DFT results

Calculations on Ga2InZn (P2_1/m) with DFT (r2SCAN) (remark: elastically unstable) yield an elastic modulus c11 of 82.9 GPa, an elastic modulus c12 of 28.8 GPa, an elastic modulus c13 of 49.5 GPa, an elastic modulus c22 of 75.7 GPa, an elastic modulus c23 of 53.1 GPa and an elastic modulus c33 of 85.9 GPa.
Calculations on AlCuTeO6 (P4_2nm) with DFT (r2SCAN) yield an elastic modulus c11 of 286 GPa, an elastic modulus c12 of 176 GPa, an elastic modulus c13 of 130 GPa, an elastic modulus c33 of 464 GPa, an elastic modulus c44 of 131 GPa and an elastic modulus c66 of 198 GPa.